DFT results

## Pt3Ni5Ge3Si5 (Cm)
r2SCAN meta-GGA results
calculated band gap: 0.00 eV

## Ga2TeSe2 (P1), +1.2% biaxial strain in the (001) plane
DFT (PBEsol) results
calculated band gap: 1.04 eV